monoclinic ordered BeTe0.25S0.75 [Pm]; MACE-MPA-0+D3(BJ) (machine-learned potential); E_form -0.76 eV/atom
YPt2Zn3 [Imm2]; DFT (LDA) (remark: doubtful: it includes the strain energy of another functional's geometry); E_form -0.70 eV/atom
orthorhombic ordered TlI0.5Cl0.5 [Amm2]; rVV10; E_form -0.99 eV/atom
CuInSn [F-43m]; hybrid DFT (HSE06) (remark: doubtful: it includes the strain energy of another functional's geometry); E_form -0.02 eV/atom
Hf2Cr3Pt [R-3m]; DFT (r2SCAN); E_form -0.20 eV/atom
orthorhombic Ta3Pt4Cu [Pmmm]; PET-MAD-S 1.6 (machine-learned potential); E_form -0.54 eV/atom
HfMnCoGe [F-43m]; DFT (r2SCAN); E_form -0.20 eV/atom
MgScZr2 [P4mm]; AM05; E_form -0.01 eV/atom
Ag2CuAl [P4mm]; DFT (LDA) (remark: doubtful: it includes the strain energy of another functional's geometry); E_form -0.08 eV/atom
Sr5CaMg2Ag4 [I4/mmm]; rMS-RPBEl (remark: doubtful: it includes the strain energy of another functional's geometry); E_form -0.13 eV/atom
orthorhombic ScAgGa [Imm2]; hybrid DFT (HSE06); E_form -0.49 eV/atom
Fr3TeS [P-6]; DFT (PBEsol); E_form -0.94 eV/atom
orthorhombic MnPd2 [Immm]; DFT (PBEsol) (remark: not the ground state); E_form -0.11 eV/atom
tetragonal VMnGa [I4mm]; PET-OMat-S (machine-learned potential); E_form -0.24 eV/atom
cubic MgCd3Pt4In4 [P-43m]; DFT (r2SCAN); E_form -0.52 eV/atom
monoclinic KInS [P2_1/m]; PBEsol+D3(BJ) (remark: doubtful: it relaxed to a cell whose proportions differ from the given one's by over 8%); E_form -0.80 eV/atom